At the r2SCAN+rVV10 level, the reaction Si-O + H2 → Si-H + H-O of one molecule with one Si-O bond in amorphous SiO_x (x = 1.5) in a supercell of composition Si$_{44}$O$_{66}$ (cleavage of one 1.66 Å bond selected for a low-lying TS, attacked Si coordinated to 3 O and 1 Si, departing O to 2 Si, bond angle 121° at that O) (remark: this method missed its lab check on reaction energies; the glass is a bond-switching model) shows a reaction energy (from the free gas and the empty glass, negative if favourable) of 1.21 eV.

According to RPBE//r2SCAN+rVV10, the ligand transfer Cl* + Ga(CH3)3 → CH3* + GaCl(CH3)2, which hands CH3 to a top Ni atom (originally bonded to 5 Cl) on NiCl2(10-14) (1.44 nm² cell) (remark: not checked against measurements; its electronic state is in doubt) has a reaction energy (from the separated reactants to the adsorbed products, before desorption) of 0.84 eV.

According to rev-vdW-DF2 on r2SCAN+rVV10 geometries, the reaction Si-C + HBr → Si-Br + H-C of one molecule with one Si-C bond in amorphous SiOC (9 at.% C, no H, modeled as Si$_{42}$C$_{10}$O$_{64}$) (at a representative 1.89 Å Si–C bond, with the attacked Si coordinated by 3 O and 1 C, and the leaving C by 4 Si at 107°, 114° and 117° to that bond) (remark: the same calculation in r2SCAN+rVV10 missed its lab check on reaction energies; the glass is a bond-switching model; the molecule splits at another bond first) has a reaction energy (from the free gas and the empty glass, negative if favourable) of 2.38 eV.

At the r2SCAN+rVV10//rev-vdW-DF2 level, the dissociation of adsorbed CH$_{3}$CH$_{2}$I into adsorbed CH$_{2}$CH$_{2}$I and H on I-precovered Mo(110) (5.3 I atoms per nm²) (periodic surface cell of 1.12 square nanometres) (remark: not checked against measurements; the layer rearranges into a higher form than its reference, and a lower one may exist) shows a reaction energy (each species adsorbed separately) of 0.40 eV.

At the RPBE//r2SCAN+rVV10 level, the reaction C5H5* → C5H4* + H* (ligand's decomposition on a metal; following CpH → C5H5* + H) on bare W(110) (1.13 nm² cell) (remark: not checked against measurements) shows a reaction energy of -0.02 eV and a reaction energy (to the product, at the best site found) of -0.21 eV.

According to optB88-vdW//rev-vdW-DF2, the reaction HCOOH* + O* → HCOO* + OH* on Ru(10-15) precovered with 8.9 O per nm² (1.35 nm² cell) (remark: not checked against measurements; the layer rearranges into a higher form than its reference, and a lower one may exist; the search may have missed a lower arrangement of the layer) has a reaction energy (each species adsorbed separately) of -0.85 eV.

According to RPBE//r2SCAN+rVV10, the etch step (*As)2(*AsH)GaF → the surface without it + GaF(g) (GaF leaving; once the site has reacted with 1 HF) on pristine GaAs(110) (lateral cell size: 1.35 nm²) (remark: not checked against measurements) has a reaction energy (to the separated products) of 1.45 eV and a desorption energy of the gaseous product of 0.38 eV.

At the rev-vdW-DF2 level, the reaction SiH2I2* → SiHI2* + H* on Co/Si-terminated CoSi(100) precovered with 20.5 Co per nm² (1.17 nm² cell) (remark: not checked against measurements; an adsorbed state may be short-lived; it may split as it lands) shows a reaction energy (each species adsorbed separately) of -1.69 eV.

According to RPBE//r2SCAN+rVV10, the reaction Te (adatom) + P (top layer) → Te (top layer) + P (adatom) (an adatom's exchange into the top layer) on clean InP(110) (1.47 nm² cell) (remark: not checked against measurements) has a reaction energy of 0.23 eV.

At the rev-vdW-DF2 level, the elementary step Al(N(CH$_{3}$)$_{2}$)2Br(ads) → Al(N(CH$_{3}$)$_{2}$)2(ads) + Br(ads) on ZrAl$_{3}$(110) (D0₂₃ structure, Al termination) (remark: this method puts whole depositions too far uphill) shows a reaction energy (each species adsorbed separately) of 0.01 eV.

According to RPBE//r2SCAN+rVV10, the reaction H* + Br* → HBr(g) (recombinative desorption) at neighbouring atoms of two dimers in one row (Ge-H and Sn-Br) on otherwise hydrogen-covered germanium (001)-(2×1) surface (2.56 nm² simulation cell) (remark: not checked against measurements) has a reaction energy (to the separated products) of 1.64 eV, a reaction energy (to the adsorbed products, before desorption) of 1.94 eV and a desorption energy of the gaseous product of -0.30 eV.

According to rev-vdW-DF2, cyclo[CCHCH(O)CHCH]_ad → CHCCHCHCHO_ad on the (111) surface of Pt (remark: not checked against measurements) has a reaction energy (each species adsorbed separately) of -0.53 eV.